Simulation summary

We ran r2SCAN meta-GGA on HgBe₄I₁₀ (C2/m) and found that its net spin moment is 0.00 μB per atom. When LiMgZr₄N₆ (Pmmm) is calculated with r2SCAN meta-GGA, the r2SCAN square-wire resistivity ρ (w = 8 nm, T = 300 K) is 51.6 μΩ·cm. We ran Meep, on r2SCAN on W₂ReC₃ (P6̄m2) and found that its wire-grid polarizer extinction ratio at 365 nm is 58.9 dB and its TM transmittance of the wire-grid polarizer at 365 nm is 58 %. When LiAl₃SiAs₂ (P3m1) (carriers: holes) is calculated with PBEsol, with HSE06's band energies, the μ_h (best axis, full matrix elements) is 270 cm²/(V s), the hole mobility perpendicular to the c axis in a tetragonal, trigonal or hexagonal crystal is 270 cm²/(V s), the hole mobility μ_h along the tetragonal, trigonal or hexagonal c axis is 28 cm²/(V s), the μ_W for holes is 99 cm²/(V s), the momentum scattering time of holes is 47 fs and the magnitude of the Seebeck coefficient at a hole concentration of 10¹⁸ cm⁻³ in that model is 400 μV/K. When ordered Hg₀.₅Zn₀.₅S (I4̄2d) is calculated with r2SCAN+rVV10, the compression modulus is 71 GPa. We ran DD-r2SCANH with spin-orbit coupling on AgCuHgZnBr6 (P2221) and found that its DD-r2SCANH minimum direct gap minus fundamental gap is 0.00 eV. When SnP₂Se₃S₃ (R3) is calculated with r2SCAN+rVV10, the electron density-of-states effective mass is 0.37 m₀, the DOS effective mass m_d* for holes is 3.59 m₀, the minimum interband spacing to the next-higher band over near-edge electron states is 1.97 eV, the electron effective mass in the lightest direction is 0.27 m₀, the maximum directional electron effective mass is 0.92 m₀ and the abs(E_c↑ − E_c↓) is 0.00 eV. When K7Ba5Cu7O12 (Cm) is calculated with r2SCAN+U, the density is 4.36 g/cm^3 and the energy above the lowest-energy combination of other phases is 10 meV/atom. We ran r2SCAN+U on Li2ZnTiO4 (Pmn21) and found that its density is 3.59 g/cm^3 and its energy above the lowest-energy combination of other phases is 33 meV/atom. We ran r2SCAN+rVV10 on Cu₂ZnGeTe₄ (Pc) and found that its formation energy from the elements is -0.20 eV/atom. We ran r2SCAN meta-GGA on Rb₄SnO₄ (P4̄3n) and found that its density is 4.45 g/cm^3, its energy above the lowest-energy combination of other phases is 24 meV/atom and its cohesive energy is 3.56 eV/atom. We ran r2SCAN, from the elastic constants on ordered Cs₃CuSiTe₃.₅Se₀.₅ (Cm) and found that its polycrystalline longitudinal sound velocity is 2.29 km/s, its polycrystalline transverse sound velocity is 1.24 km/s and its Debye temperature θ_D calculated from elastic constants is 117 K. When ordered Hf₀.₇₅Ti₀.₂₅NiGe (P4̄3m) (gap: own, wavelength: 365, period: 100, width: 30, height: 150) is calculated with Meep, on r2SCAN, the wire-grid polarizer extinction ratio at 365 nm is 64.3 dB and the TM transmittance of the wire-grid polarizer at 365 nm is 58 %. When Sc(OCN)(OH)2 (Ima2) is calculated with HSE06, of the electrons alone, at long wavelengths, the optical birefringence is 0.198 and the n is 1.556. When NaLa₃O₄ (Pm3̄m) is calculated with r2SCAN meta-GGA, the density is 6.40 g/cm^3, the energy above the lowest-energy combination of other phases is 135 meV/atom and the DOS at the Fermi level is 0.23 per eV per atom. We ran r2SCAN meta-GGA on the (302) surface of alpha-Zr₅Si₄ and found that its electron work function is 3.86 eV. We ran r2SCAN+rVV10 on Na₂Ca₂N (R3̄m) and found that its density is 1.63 g/cm^3, its energy above the lowest-energy combination of other phases is 14 meV/atom, its cohesive energy is 2.84 eV/atom and its DOS at the Fermi level is 0.34 per eV per atom. When ReBO4 (I41/amd) is calculated with HSE06 hybrid DFT, the calculated min. direct gap is 1.39 eV and the calculated band gap including spin-orbit coupling is 0.75 eV. We ran HSE06 hybrid DFT on LiInSeS (P3m1) (carriers: electrons) and found that its effective mass m* of electrons along the axis of smallest mass from the HSE06 hybrid functional is 0.34 m₀, its largest principal electron effective mass (HSE06) is 0.61 m₀, its assured conduction-band density of states effective mass at the HSE06 level is 1.41 m₀, its HSE06 Fermi surface complexity factor for electrons is 6.5, its assured HSE06 conduction-band complexity factor is 6.5 and its minimum same-k energy spacing from the lowest conduction band to the next near the conduction band minimum in HSE06 is 2.76 eV. When MgBe5Pd2Te8 (P-4m2) (temperature: 300) is calculated with Boltzmann equation in PET-MAD, on a structure that the potential relaxed and DFT didn't, the MLIP-BTE ⟨κ_lat⟩ at 300 K is 10.00 W/m·K, the highest principal lattice thermal conductivity at 300 K from the Peierls–Boltzmann equation with a machine-learned force field is 13.58 W/m·K, the lowest principal lattice thermal conductivity (LTC) at 300 K from a phonon BTE calculation with a machine learning potential (MLP) is 2.84 W/m·K, the ratio of largest to smallest principal lattice thermal conductivity at 300 K from the phonon Boltzmann equation with a machine-learnt potential is 4.79, the mean phonon thermal conductivity κ_ph at 300 K for isotopically pure material (Boltzmann transport, machine-learned force field) is 11.13 W/m·K and the avg. phonon linewidth/frequency (300 K, BTE, ML potential) is 0.59 %. We ran r2SCAN+U+rVV10 on Cu₂SiF₈ (C2/m) and found that its formation energy from the elements is -2.56 eV/atom. When the (01-13) surface of Sc2Cd2O (P-3m1) is calculated with r2SCAN+rVV10, the electron work function is 3.56 eV. When Sc2Mg6N (P-3m1) (spin-orbit: if heavy) is calculated with phonons alone in r2SCAN, at 300 K, the resistivity due to phonon scattering at 300 K, calculated with the r2SCAN functional and any correction for spin-orbit interaction is 12.44 μΩ·cm and the conduction-electron mean free path at 300 K calculated with r2SCAN plus any correction for spin-orbit interaction is 15.4 nm. We ran r2SCAN meta-GGA on MgZr₃O (Cmcm) and found that its r2SCAN resistivity of a square wire of width 8 nm at 300 K, including any spin-orbit correction is 37.6 μΩ·cm, its electron Drude lifetime τ_D at T = 300 K from r2SCAN, with spin–orbit correction if any is 10.9 fs, its ρ_ph(77 K) from Ziman's formula (r2SCAN, with any SOC correction) is 7.29 μΩ·cm, its plasma energy ħω_p calculated with r2SCAN, including any SOC shift is 2.91 eV, its d ln ρ_e-ph/dT at T = 300 K (r2SCAN, SOC-corrected where applicable) is 0.380 % per K and its ratio of the resistivity along the least conductive direction to that along the most conductive is 4.80. We ran r2SCAN+U on GaMoO₃ (P6₃/mmc) and found that its density is 6.33 g/cm^3 and its energy above the lowest-energy combination of other phases is -7 meV/atom. When orthorhombic zinc germanium dinitride (Pna2₁) (temperature: 300) is calculated with Boltzmann equation in r2SCAN+rVV10, the average κ_lat (r2SCAN+vdW, 300 K) is 68.5 W/m·K, the smallest eigenvalue of the κ_L tensor at 300 K (r2SCAN-BTE) is 66.51 W/m·K, the highest-to-lowest directional ratio of lattice thermal conductivity κ_l at 300 K obtained by solving the BTE with r2SCAN force constants is 1.08, the average phonon broadening relative to mode frequency at 300 K from the BTE with the r2SCAN functional is 0.70 % and the fraction of the phonon thermal conductivity carried by interband tunneling at 300 K (r2SCAN BTE) is 0.00 %. We ran r2SCAN meta-GGA on ordered Ti₂NbGa₀.₅Al₀.₅H (C2) and found that its formation energy from the elements is -0.39 eV/atom. We ran Meep, on r2SCAN+rVV10 with the gap of HSE06 on RuSbAs (Pmn2₁) and found that its wire-grid polarizer extinction ratio at 365 nm is 50.6 dB and its TM transmittance of the wire-grid polarizer at 365 nm is 48 %. When Ti₃BeB₅ (R32) (spin-orbit: if heavy) is calculated with phonons alone in r2SCAN, at 300 K, the phonon-limited electrical resistivity at 300 K is 6.76 μΩ·cm and the conduction-electron mean free path at 300 K calculated with r2SCAN plus any correction for spin-orbit interaction is 18.8 nm. We ran r2SCAN meta-GGA on BeAl2Se4 (Fd-3m) and found that its volume is 19.6 Å3/atom. We ran r2SCAN meta-GGA on Hf₃Ag (Pm3̄m) (remark: the magnetic order is undecided) and found that its net spin moment is 0.00 μB per atom. When Sc₂V₁₁Ni₃ (P4/mmm) is calculated with GGA-PBEsol, the formation energy from the elements is -0.13 eV/atom.